Computed values

Task: estimate the DFT-r2SCAN result for a Pt atom (bonded to 9 Pt at 2.66 to 2.87 Å; in the electrode's outer plane) in a stack of monoclinic HfO2(010) between Pt(111) electrodes (remark: one small model of the interface).
Answer: q$_{Bader}$(Pt) in the ground state -0.06 e

Q: What does DFT-r2SCAN give for the tungsten interstitial in w-AlN?
A: The d$_{min}$(W–N), q = +1 is 2.18 angstrom and the d$_{min}$(W–N), q = 0 is 2.21 angstrom.

Q: What does rev-vdW-DF2 give for HfI$_4$ on O-terminated TiN(111), with a full O layer occupying the next N layer's sites (coverage 1.08 per nm², intact) (remark: not checked against measurements; an idealized termination; at best metastable, as a reacted form is lower in r2SCAN+rVV10; a bond of the surface opens)?
A: The ΔE$_{ads}$ (negative means binding) is -0.48 eV.

Task: estimate the CCSD(T)//ωB97X-D3(BJ) result for the dissociative (e,2e) reaction of gas-phase SiCl$_3$(NSi$_2$H$_6$) leading to neutral SiCl$_2$(NSi$_2$H$_6$) and the Cl⁺ ion (remark: not checked against measurements).
Answer: thermochemical threshold at 0 K 17.68 eV